Compound; System; Method; Remark; Result
gas-phase reaction RhCp(cod) + NH3 → Rh(NH2)(cod) + CpH; cod: 1,5-cyclooctadiene; transition-state theory on CCSD(T)//PBE0-D3(BJ); "not checked against measurements; the saddle lies below the separated products; the barrier from the reactants' complex may be much higher"; "log10 of the rate per molecule in s⁻¹ under 100 Pa of the co-reactant (200 °C) -15.8; log10 of the rate per molecule in s⁻¹ under 100 Pa of the co-reactant (300 °C) -12.7; log10 of the rate per molecule in s⁻¹ under 100 Pa of the co-reactant (400 °C) -10.4"
gas-phase reaction IrCl3 + NH3 → IrCl2(NH2) + HCl; -; transition-state theory on CCSD(T)//PBE0-D3(BJ); "not checked against measurements; the program warned about an electronic state; a large T1 diagnostic; the products need a change of spin; the barrier from the reactants' complex may be much higher"; "log10 of the rate per molecule in s⁻¹ under 100 Pa of the co-reactant (200 °C) 3.6; log10 of the rate per molecule in s⁻¹ under 100 Pa of the co-reactant (300 °C) 3.5; log10 of the rate per molecule in s⁻¹ under 100 Pa of the co-reactant (400 °C) 3.5"
gas-phase reaction CuCp + H2O → Cu(OH) + CpH; -; transition-state theory on ωB97M-V//PBE0-D3(BJ); "not checked against measurements; the saddle lies below the separated products; the barrier from the reactants' complex may be much higher"; "log10 of the rate per molecule in s⁻¹ under 100 Pa of the co-reactant (200 °C) 0.2; log10 of the rate per molecule in s⁻¹ under 100 Pa of the co-reactant (300 °C) 1.4; log10 of the rate per molecule in s⁻¹ under 100 Pa of the co-reactant (400 °C) 1.7"
gas-phase reaction NiBr2 + SiH4 → NiHBr + SiH3Br; -; transition-state theory on ωB97M(2)//PBE0-D3(BJ); "not checked against measurements; the saddle lies below the separated products; the program warned about an electronic state; oxidative addition wasn't searched"; "log10 of the rate per molecule in s⁻¹ under 100 Pa of the co-reactant (200 °C) -2.6; log10 of the rate per molecule in s⁻¹ under 100 Pa of the co-reactant (300 °C) -1.3; log10 of the rate per molecule in s⁻¹ under 100 Pa of the co-reactant (400 °C) -0.4"
the gas-phase reaction SiH2Me2 + HF → SiH2MeF + CH4; -; transition-state theory on ωB97M-V//PBE0-D3(BJ); "not checked against measurements; the barrier from the reactants' complex may be much higher"; "log10 of the rate per molecule in s⁻¹ under 100 Pa of the co-reactant (200 °C) -12.5; log10 of the rate per molecule in s⁻¹ under 100 Pa of the co-reactant (300 °C) -9.8; log10 of the rate per molecule in s⁻¹ under 100 Pa of the co-reactant (400 °C) -7.9"
gas-phase reaction Ge(NEtMe)4 + HF → GeF(NEtMe)3 + HNEtMe; -; transition-state theory on r²SCAN-D4//PBE0-D3(BJ); "not checked against measurements; the reactants first form a complex; the barrier from the reactants' complex may be much higher"; "log10 of the rate per molecule in s⁻¹ under 100 Pa of the co-reactant (200 °C) 3.8; log10 of the rate per molecule in s⁻¹ under 100 Pa of the co-reactant (300 °C) 3.6; log10 of the rate per molecule in s⁻¹ under 100 Pa of the co-reactant (400 °C) 3.5"
gas-phase reaction Ir(EtCp)(CO)2 + NH3 → Ir(NH2)(CO)2 + EtCpH; -; transition-state theory on PBE0-D3(BJ); "not checked against measurements; the saddle lies below the separated products; the barrier from the reactants' complex may be much higher"; "log10 of the rate per molecule in s⁻¹ under 100 Pa of the co-reactant (200 °C) -10.1; log10 of the rate per molecule in s⁻¹ under 100 Pa of the co-reactant (300 °C) -8.0; log10 of the rate per molecule in s⁻¹ under 100 Pa of the co-reactant (400 °C) -6.5"
gas-phase reaction TeF2 + H2O → TeF(OH) + HF; -; transition-state theory on ωB97M(2)//PBE0-D3(BJ); "not checked against measurements; the barrier from the reactants' complex may be much higher"; "log10 of the rate per molecule in s⁻¹ under 100 Pa of the co-reactant (200 °C) -0.1; log10 of the rate per molecule in s⁻¹ under 100 Pa of the co-reactant (300 °C) 0.3; log10 of the rate per molecule in s⁻¹ under 100 Pa of the co-reactant (400 °C) 0.7"
the gas-phase reaction AgCp + H2O → Ag(OH) + CpH; -; transition-state theory on CCSD(T)//PBE0-D3(BJ); "not checked against measurements; the saddle lies below the separated products; the barrier from the reactants' complex may be much higher"; "log10 of the rate per molecule in s⁻¹ under 100 Pa of the co-reactant (200 °C) -0.5; log10 of the rate per molecule in s⁻¹ under 100 Pa of the co-reactant (300 °C) 0.0; log10 of the rate per molecule in s⁻¹ under 100 Pa of the co-reactant (400 °C) 0.4"
gas-phase reaction SnI4 + NH3 → SnI3(NH2) + HI; -; transition-state theory on ωB97M(2)//ωB97M-V; "not checked against measurements; the saddle lies below the separated products; the barrier from the reactants' complex may be much higher"; "log10 of the rate per molecule in s⁻¹ under 100 Pa of the co-reactant (200 °C) -6.3; log10 of the rate per molecule in s⁻¹ under 100 Pa of the co-reactant (300 °C) -4.6; log10 of the rate per molecule in s⁻¹ under 100 Pa of the co-reactant (400 °C) -3.4"
gas-phase reaction Al(NMe2)3 + H2O → Al(NMe2)2(OH) + HNMe2; -; transition-state theory on ωB97M-V//PBE0-D3(BJ); "not checked against measurements; the saddle lies below the separated products; the reactants first form a complex; the barrier from the reactants' complex may be much higher"; "log10 of the rate per molecule in s⁻¹ under 100 Pa of the co-reactant (300 °C) 6.9; log10 of the rate per molecule in s⁻¹ under 100 Pa of the co-reactant (400 °C) 6.3"
gas-phase reaction Ge(OiPr)4 + H2O → Ge(OH)(OiPr)3 + iPrOH; -; transition-state theory on r²SCAN-D4//PBE0-D3(BJ); "not checked against measurements; the barrier from the reactants' complex may be much higher"; "log10 of the rate per molecule in s⁻¹ under 100 Pa of the co-reactant (200 °C) -3.1; log10 of the rate per molecule in s⁻¹ under 100 Pa of the co-reactant (300 °C) -2.3; log10 of the rate per molecule in s⁻¹ under 100 Pa of the co-reactant (400 °C) -1.7"
gas-phase reaction PdCp(allyl) + HF → PdCpF + propene; -; transition-state theory on ωB97M(2)//PBE0-D3(BJ); "not checked against measurements; the saddle lies below the separated products; a ground state's spin is unsure; the products need a change of spin; the barrier from the reactants' complex may be much higher"; "log10 of the rate per molecule in s⁻¹ under 100 Pa of the co-reactant (200 °C) -7.9; log10 of the rate per molecule in s⁻¹ under 100 Pa of the co-reactant (300 °C) -6.0; log10 of the rate per molecule in s⁻¹ under 100 Pa of the co-reactant (400 °C) -4.7"
gas-phase reaction SbBr3 + HF → SbFBr2 + HBr; -; transition-state theory on CCSD(T)//PBE0-D3(BJ); "not checked against measurements; the barrier from the reactants' complex may be much higher"; "log10 of the rate per molecule in s⁻¹ under 100 Pa of the co-reactant (200 °C) -4.7; log10 of the rate per molecule in s⁻¹ under 100 Pa of the co-reactant (300 °C) -3.4; log10 of the rate per molecule in s⁻¹ under 100 Pa of the co-reactant (400 °C) -2.4"
gas-phase reaction Zn(OEt)2 + NH3 → Zn(NH2)(OEt) + EtOH; -; transition-state theory on ωB97M(2)//PBE0-D3(BJ); "not checked against measurements; the saddle lies below the separated products; the reactants first form a complex; the barrier from the reactants' complex may be much higher"; "log10 of the rate per molecule in s⁻¹ under 100 Pa of the co-reactant (200 °C) 2.4; log10 of the rate per molecule in s⁻¹ under 100 Pa of the co-reactant (300 °C) 2.4; log10 of the rate per molecule in s⁻¹ under 100 Pa of the co-reactant (400 °C) 2.4"
gas-phase reaction WH6 + H2O → WH5(OH) + H2; -; transition-state theory on r²SCAN-D4//PBE0-D3(BJ); "not checked against measurements; the reactants first form a complex; the barrier from the reactants' complex may be much higher"; "log10 of the rate per molecule in s⁻¹ under 100 Pa of the co-reactant (300 °C) 6.7; log10 of the rate per molecule in s⁻¹ under 100 Pa of the co-reactant (400 °C) 6.2"
gas-phase reaction RuCl3 + SiH4 → RuHCl2 + SiH3Cl; -; transition-state theory on r²SCAN-D4//PBE0-D3(BJ); "not checked against measurements; the reactants first form a complex; oxidative addition wasn't searched"; "log10 of the rate per molecule in s⁻¹ under 100 Pa of the co-reactant (200 °C) 6.0; log10 of the rate per molecule in s⁻¹ under 100 Pa of the co-reactant (300 °C) 5.5; log10 of the rate per molecule in s⁻¹ under 100 Pa of the co-reactant (400 °C) 5.1"
gas-phase reaction AlHMe2 + H2O → AlMe2(OH) + H2; -; transition-state theory on PBE0-D3(BJ); "not checked against measurements; the reactants first form a complex; the barrier from the reactants' complex may be much higher"; "log10 of the rate per molecule in s⁻¹ under 100 Pa of the co-reactant (200 °C) 6.0; log10 of the rate per molecule in s⁻¹ under 100 Pa of the co-reactant (300 °C) 5.4; log10 of the rate per molecule in s⁻¹ under 100 Pa of the co-reactant (400 °C) 5.0"
the gas-phase reaction V(OtBu)4 + NH3 → V(NH2)(OtBu)3 + tBuOH; -; transition-state theory on ωB97M(2)//PBE0-D3(BJ); "not checked against measurements; the barrier from the reactants' complex may be much higher"; "log10 of the rate per molecule in s⁻¹ under 100 Pa of the co-reactant (200 °C) -7.5; log10 of the rate per molecule in s⁻¹ under 100 Pa of the co-reactant (300 °C) -5.7; log10 of the rate per molecule in s⁻¹ under 100 Pa of the co-reactant (400 °C) -4.5"
gas-phase reaction InEt2(hmds) + H2O → InEt2(OH) + SiMe3(NHSiMe3); hmds: bis(trimethylsilyl)amido; transition-state theory on ωB97M(2)//PBE0-D3(BJ); "not checked against measurements; the saddle lies below the separated products; the reactants first form a complex; the barrier from the reactants' complex may be much higher"; "log10 of the rate per molecule in s⁻¹ under 100 Pa of the co-reactant (200 °C) 3.9; log10 of the rate per molecule in s⁻¹ under 100 Pa of the co-reactant (300 °C) 3.6; log10 of the rate per molecule in s⁻¹ under 100 Pa of the co-reactant (400 °C) 3.4"
gas-phase reaction Fe(acac)3 + HF → FeF(acac)2 + Hacac; acac: acetylacetonato; transition-state theory on ωB97M-V; "not checked against measurements; a ground state's spin is unsure; the barrier from the reactants' complex may be much higher"; "log10 of the rate per molecule in s⁻¹ under 100 Pa of the co-reactant (200 °C) -2.3; log10 of the rate per molecule in s⁻¹ under 100 Pa of the co-reactant (300 °C) -1.7; log10 of the rate per molecule in s⁻¹ under 100 Pa of the co-reactant (400 °C) -1.2"
gas-phase reaction Rh(hfac)(cod) + H2 → RhH(cod) + Hhfac; cod: 1,5-cyclooctadiene, hfac: hexafluoroacetylacetonato; transition-state theory on r²SCAN-D4//PBE0-D3(BJ); "not checked against measurements; the saddle lies below the separated products; oxidative addition wasn't searched"; "log10 of the rate per molecule in s⁻¹ under 100 Pa of the co-reactant (200 °C) -11.9; log10 of the rate per molecule in s⁻¹ under 100 Pa of the co-reactant (300 °C) -7.9; log10 of the rate per molecule in s⁻¹ under 100 Pa of the co-reactant (400 °C) -5.0"
gas-phase reaction Y(OMe)3 + NH3 → Y(NH2)(OMe)2 + MeOH; -; transition-state theory on CCSD(T)//ωB97M-V; "not checked against measurements; the saddle lies below the separated products; the reactants first form a complex; the barrier from the reactants' complex may be much higher"; "log10 of the rate per molecule in s⁻¹ under 100 Pa of the co-reactant (200 °C) -1.8; log10 of the rate per molecule in s⁻¹ under 100 Pa of the co-reactant (300 °C) -0.3; log10 of the rate per molecule in s⁻¹ under 100 Pa of the co-reactant (400 °C) 0.8"
gas-phase reaction SiMe(OMe)3 + HF → SiF(OMe)3 + CH4; -; transition-state theory on ωB97M(2)//PBE0-D3(BJ); "not checked against measurements; the barrier from the reactants' complex may be much higher"; "log10 of the rate per molecule in s⁻¹ under 100 Pa of the co-reactant (200 °C) -13.8; log10 of the rate per molecule in s⁻¹ under 100 Pa of the co-reactant (300 °C) -11.0; log10 of the rate per molecule in s⁻¹ under 100 Pa of the co-reactant (400 °C) -9.0"
gas-phase reaction TiCp(OMe)3 + H2O → TiCp(OH)(OMe)2 + MeOH; -; transition-state theory on CCSD(T)//PBE0-D3(BJ); "not checked against measurements; the barrier from the reactants' complex may be much higher"; "log10 of the rate per molecule in s⁻¹ under 100 Pa of the co-reactant (200 °C) -1.8; log10 of the rate per molecule in s⁻¹ under 100 Pa of the co-reactant (300 °C) -1.2; log10 of the rate per molecule in s⁻¹ under 100 Pa of the co-reactant (400 °C) -0.7"
gas-phase reaction In(OtBu)3 + H2O → In(OH)(OtBu)2 + tBuOH; -; transition-state theory on PBE0-D3(BJ); "not checked against measurements; the saddle lies below the separated products; the reactants first form a complex; the barrier from the reactants' complex may be much higher; at the collision or kT/h limit"; log10 of the rate per molecule in s⁻¹ under 100 Pa of the co-reactant (300 °C) 6.9
gas-phase reaction POCl3 + H2O → POCl2(OH) + HCl; -; transition-state theory on PBE0-D3(BJ); "not checked against measurements; the barrier from the reactants' complex may be much higher"; "log10 of the rate per molecule in s⁻¹ under 100 Pa of the co-reactant (200 °C) -13.7; log10 of the rate per molecule in s⁻¹ under 100 Pa of the co-reactant (300 °C) -10.9; log10 of the rate per molecule in s⁻¹ under 100 Pa of the co-reactant (400 °C) -8.9"
gas-phase reaction AlMe2(OiPr) + H2O → AlMe2(OH) + iPrOH; -; transition-state theory on ωB97M(2)//PBE0-D3(BJ); "not checked against measurements; the saddle lies below the separated products; the reactants first form a complex; the barrier from the reactants' complex may be much higher"; "log10 of the rate per molecule in s⁻¹ under 100 Pa of the co-reactant (300 °C) 6.4; log10 of the rate per molecule in s⁻¹ under 100 Pa of the co-reactant (400 °C) 5.8"
the gas-phase reaction SiHMe(OEt)2 + NH3 → SiHMe(NH2)(OEt) + EtOH; -; transition-state theory on r²SCAN-D4//PBE0-D3(BJ); "not checked against measurements; the barrier from the reactants' complex may be much higher"; "log10 of the rate per molecule in s⁻¹ under 100 Pa of the co-reactant (200 °C) -9.9; log10 of the rate per molecule in s⁻¹ under 100 Pa of the co-reactant (300 °C) -7.9; log10 of the rate per molecule in s⁻¹ under 100 Pa of the co-reactant (400 °C) -6.4"
the gas-phase reaction ZnF2 + H2S → ZnF(SH) + HF; -; transition-state theory on CCSD(T)//PBE0-D3(BJ); "not checked against measurements; the reactants first form a complex; the barrier from the reactants' complex may be much higher"; "log10 of the rate per molecule in s⁻¹ under 100 Pa of the co-reactant (200 °C) 5.2; log10 of the rate per molecule in s⁻¹ under 100 Pa of the co-reactant (300 °C) 5.0; log10 of the rate per molecule in s⁻¹ under 100 Pa of the co-reactant (400 °C) 4.8"
gas-phase reaction SiPh(OMe)3 + HF → SiF(OMe)3 + C6H6; -; transition-state theory on r²SCAN-D4//PBE0-D3(BJ); "not checked against measurements; the barrier from the reactants' complex may be much higher"; "log10 of the rate per molecule in s⁻¹ under 100 Pa of the co-reactant (200 °C) -8.7; log10 of the rate per molecule in s⁻¹ under 100 Pa of the co-reactant (300 °C) -6.8; log10 of the rate per molecule in s⁻¹ under 100 Pa of the co-reactant (400 °C) -5.5"
gas-phase reaction SiMe2Cl2 + NH3 → SiMeCl2(NH2) + CH4; -; transition-state theory on r²SCAN-D4//PBE0-D3(BJ); "not checked against measurements; the barrier from the reactants' complex may be much higher"; "log10 of the rate per molecule in s⁻¹ under 100 Pa of the co-reactant (200 °C) -18.1; log10 of the rate per molecule in s⁻¹ under 100 Pa of the co-reactant (300 °C) -14.4; log10 of the rate per molecule in s⁻¹ under 100 Pa of the co-reactant (400 °C) -11.9"